Simulation summary

orthorhombic HfV$_3$O$_8$ (Pmmm, orthorhombic)
functional: DFT-PBEsol
near-Fermi-level density of states (DOS, window half-width ≈ 0.4 eV): 0.547 states/eV per atom
DOS spin polarization near E$_F$: 93.42 %
maximum atom-resolved spin moment: 1.094 μ_B

PtTe2 (P-3m1)
functional: PBE+D3(BJ)
near-Fermi-level density of states (DOS, window half-width ≈ 0.4 eV): 0.389 states/eV per atom

trigonal TaNb$_2$CN$_2$ (P3m1, trigonal)
functional: DFT (LDA)
near-Fermi-level density of states (DOS, window half-width ≈ 0.4 eV): 0.386 states/eV per atom

rhombohedral PtNiTe$_2$ (R3m, rhombohedral), $\mathrm{Fe_{Ni}}$ defect, doped with 14.3% iron and biaxially strained by +1% in the (0001) plane
functional: rev-vdW-DF2
near-Fermi-level density of states (DOS, window half-width ≈ 0.4 eV): 0.577 states/eV per atom
DOS spin polarization near E$_F$: -8.87 %
total magnetic moment per cell: 2.445 μ_B
maximum atom-resolved spin moment: 2.342 μ_B

SnGeTe$_4$, two-dimensional structure
functional: DFT-PBE
near-Fermi-level density of states (DOS, window half-width ≈ 0.4 eV): 0.687 states/eV per atom

hexagonal Mo$_3$NbS$_8$ (P-6m2, hexagonal), $\mathrm{P_{S}}$ defect (site 4 of 4), 12.5% P substitution
functional: r²SCAN+D3(BJ)
remark: doubtful
near-Fermi-level density of states (DOS, window half-width ≈ 0.4 eV): 0.364 states/eV per atom

rhombohedral Co$_4$NiSi$_{10}$ (R-3m, rhombohedral), $\mathrm{Sn_{Si}}$ defect (site 5 of 5), 3.33% Sn substitution
functional: DFT-PBEsol
near-Fermi-level density of states (DOS, window half-width ≈ 0.4 eV): 0.269 states/eV per atom

C15 TaV$_2$
functional: DFT-PBE
remark: doubtful
near-Fermi-level density of states (DOS, window half-width ≈ 0.4 eV): 1.005 states/eV per atom

rhombohedral CdSnSb$_2$ (R3m, rhombohedral), $\mathrm{In_{Sn}}$ defect, on 1 of 7 sublattice sites
functional: DFT-PBE
near-Fermi-level density of states (DOS, window half-width ≈ 0.4 eV): 0.251 states/eV per atom

B2 AlRu, $\mathrm{Sc_{Al}}$ defect, 12.5% Sc substitution
functional: DFT-PBE
remark: doubtful
near-Fermi-level density of states (DOS, window half-width ≈ 0.4 eV): 0.751 states/eV per atom

hexagonal ScCd$_3$ (P6$_3$/mmc, hexagonal)
functional: PW91
near-Fermi-level density of states (DOS, window half-width ≈ 0.4 eV): 0.613 states/eV per atom

orthorhombic Mo$_3$WSi$_8$ (Immm, orthorhombic)
functional: DFT-PBEsol
near-Fermi-level density of states (DOS, window half-width ≈ 0.4 eV): 0.118 states/eV per atom
isotropic shear modulus μ (Hill approximation): 191.8 GPa
E$_{Hill}$: 447.2 GPa
ν (Hill average): 0.166
longitudinal sound speed in the polycrystalline material: 8.133 km/s
speed of sound (shear waves, polycrystal): 5.147 km/s